NiTi₂O₁₀P₂ (P2₁/c) by r2SCAN+U -> average phonon frequency of the Ni atoms 222 cm^-1, average phonon frequency of the Ti atoms 340 cm^-1, average phonon frequency of the P atoms 650 cm^-1, average phonon frequency of the O atoms 505 cm^-1
GaScO₃ (R3̄) by DFT (r2SCAN) -> average phonon frequency of the Sc atoms 293 cm^-1, average phonon frequency of the Ga atoms 225 cm^-1, average phonon frequency of the O atoms 446 cm^-1
Sr3Ru2O7 (Ccce) by DFT (r2SCAN) -> average phonon frequency of the Sr atoms 130 cm^-1, average phonon frequency of the Ru atoms 249 cm^-1, average phonon frequency of the O atoms 373 cm^-1
Hf₇Sr₂O₁₆ (R3̄) by DFT (r2SCAN) -> average phonon frequency of the Sr atoms 152 cm^-1, average phonon frequency of the Hf atoms 163 cm^-1, average phonon frequency of the O atoms 449 cm^-1
ZnHgSe₂ (Pna2₁) by r2SCAN+rVV10 -> average phonon frequency of the Hg atoms 60 cm^-1, average phonon frequency of the Zn atoms 145 cm^-1, average phonon frequency of the Se atoms 154 cm^-1
TlSbF₄ (P2₁/c) by DFT (r2SCAN) -> average phonon frequency of the Tl atoms 42 cm^-1, average phonon frequency of the Sb atoms 155 cm^-1, average phonon frequency of the F atoms 242 cm^-1
Ir₂CaO₆ (P3̄1m) by DFT (r2SCAN) -> average phonon frequency of the Ca atoms 196 cm^-1, average phonon frequency of the Ir atoms 192 cm^-1, average phonon frequency of the O atoms 459 cm^-1
V₂MnSe₄ (C2/m) by DFT (r2SCAN) -> average phonon frequency of the Mn atoms 139 cm^-1, average phonon frequency of the V atoms 218 cm^-1, average phonon frequency of the Se atoms 153 cm^-1
GaHf3N2 (P63/mmc) by DFT (r2SCAN) -> average phonon frequency of the Ga atoms 142 cm^-1, average phonon frequency of the Hf atoms 141 cm^-1, average phonon frequency of the N atoms 503 cm^-1
yavapaiite-type BaGeP₂O₈ (C2/m) by DFT (r2SCAN) -> average phonon frequency of the Ba atoms 93 cm^-1, average phonon frequency of the Ge atoms 288 cm^-1, average phonon frequency of the P atoms 655 cm^-1, average phonon frequency of the O atoms 529 cm^-1
Y2Be2SiO7 (P-421m) by DFT (r2SCAN) -> average phonon frequency of the Y atoms 187 cm^-1, average phonon frequency of the Be atoms 692 cm^-1, average phonon frequency of the Si atoms 598 cm^-1, average phonon frequency of the O atoms 496 cm^-1
CrLiRb₂I₆ (C2/m) by r2SCAN+U+rVV10 -> average phonon frequency of the Rb atoms 51 cm^-1, average phonon frequency of the Li atoms 217 cm^-1, average phonon frequency of the Cr atoms 199 cm^-1, average phonon frequency of the I atoms 72 cm^-1
SnPO₃F (P2₁/c) by r2SCAN+rVV10 -> average phonon frequency of the Sn atoms 119 cm^-1, average phonon frequency of the P atoms 639 cm^-1, average phonon frequency of the O atoms 499 cm^-1, average phonon frequency of the F atoms 359 cm^-1
Ba₂GeS₃F₂ (Pnma) by DFT (r2SCAN) -> average phonon frequency of the Ba atoms 99 cm^-1, average phonon frequency of the Ge atoms 206 cm^-1, average phonon frequency of the S atoms 229 cm^-1, average phonon frequency of the F atoms 220 cm^-1
ZnCuYAs₂ (P3m1) by DFT (r2SCAN) -> average phonon frequency of the Y atoms 137 cm^-1, average phonon frequency of the Cu atoms 109 cm^-1, average phonon frequency of the Zn atoms 132 cm^-1, average phonon frequency of the As atoms 171 cm^-1
Mo₃WTe₂S₆ (P6̄m2) by r2SCAN+rVV10 -> mean phonon frequency 252 cm^-1, Debye temperature ΘD based on the mean phonon frequency ⟨ω⟩ 484 K, maximum phonon gap 13 cm^-1, phonon zero-point energy EZP 46.9 meV per atom, constant-volume specific heat capacity at 298 K 0.283 kJ/(kg K)
CdMgGe₂P₄ (I4̄) by DFT (r2SCAN) -> average phonon frequency of the Mg atoms 250 cm^-1, average phonon frequency of the Cd atoms 100 cm^-1, average phonon frequency of the Ge atoms 192 cm^-1, average phonon frequency of the P atoms 293 cm^-1
Al2Te5 (C2/m) by r2SCAN+rVV10 -> average phonon frequency of the Al atoms 268 cm^-1, average phonon frequency of the Te atoms 96 cm^-1
Co₅SbO₈ (C2/c) by r2SCAN+U -> mean phonon frequency 350 cm^-1, Debye temperature ΘD based on the mean phonon frequency ⟨ω⟩ 672 K, maximum phonon gap 0 cm^-1, phonon zero-point energy EZP 65.1 meV per atom, constant-volume specific heat capacity at 298 K 0.497 kJ/(kg K)
GdTlTe₂ (R3̄m) by r2SCAN+rVV10 -> average phonon frequency of the Tl atoms 43 cm^-1, average phonon frequency of the Gd atoms 94 cm^-1, average phonon frequency of the Te atoms 93 cm^-1
GaCsH₄ (Pnma) by DFT (r2SCAN) -> average phonon frequency of the Cs atoms 50 cm^-1, average phonon frequency of the Ga atoms 114 cm^-1, average phonon frequency of the H atoms 988 cm^-1
Fe₄SrBaO₈ (P3̄1m) by r2SCAN+U -> average phonon frequency of the Ba atoms 72 cm^-1, average phonon frequency of the Sr atoms 137 cm^-1, average phonon frequency of the Fe atoms 279 cm^-1, average phonon frequency of the O atoms 400 cm^-1
Li4Ga3Si3O12Cl (P-43n) by DFT (r2SCAN) -> average phonon frequency of the Li atoms 350 cm^-1, average phonon frequency of the Ga atoms 255 cm^-1, average phonon frequency of the Si atoms 594 cm^-1, average phonon frequency of the O atoms 516 cm^-1, average phonon frequency of the Cl atoms 116 cm^-1
InZnF₃ (Pm3̄m) by DFT (r2SCAN) -> average phonon frequency of the Zn atoms 175 cm^-1, average phonon frequency of the In atoms 57 cm^-1, average phonon frequency of the F atoms 211 cm^-1
IrLa₃ (Pnma) by DFT (r2SCAN) -> average phonon frequency of the La atoms 79 cm^-1, average phonon frequency of the Ir atoms 62 cm^-1
MnKAs (P4/nmm) by r2SCAN+rVV10 -> average phonon frequency of the K atoms 125 cm^-1, average phonon frequency of the Mn atoms 165 cm^-1, average phonon frequency of the As atoms 146 cm^-1
AuScGe (P6₃mc) by DFT (r2SCAN) -> average phonon frequency of the Sc atoms 188 cm^-1, average phonon frequency of the Au atoms 85 cm^-1, average phonon frequency of the Ge atoms 172 cm^-1
szomolnokite (FeSO₄·H₂O) by r2SCAN+U -> average phonon frequency of the Fe atoms 197 cm^-1, average phonon frequency of the H atoms 1700 cm^-1, average phonon frequency of the S atoms 686 cm^-1, average phonon frequency of the O atoms 496 cm^-1
Al₂₀Cr₂Ca (Fd3̄m) by DFT (r2SCAN) -> average phonon frequency of the Ca atoms 192 cm^-1, average phonon frequency of the Cr atoms 232 cm^-1, average phonon frequency of the Al atoms 240 cm^-1
NiSeS (P2₁3) by DFT (r2SCAN) -> average phonon frequency of the Ni atoms 164 cm^-1, average phonon frequency of the Se atoms 171 cm^-1, average phonon frequency of the S atoms 270 cm^-1
ThB₂O₅ (C2/c) by DFT (r2SCAN) -> average phonon frequency of the Th atoms 126 cm^-1, average phonon frequency of the B atoms 905 cm^-1, average phonon frequency of the O atoms 477 cm^-1
Co₃NiLa₄O₁₂ (P1̄) by r2SCAN+U -> average phonon frequency of the La atoms 129 cm^-1, average phonon frequency of the Ni atoms 250 cm^-1, average phonon frequency of the Co atoms 302 cm^-1, average phonon frequency of the O atoms 389 cm^-1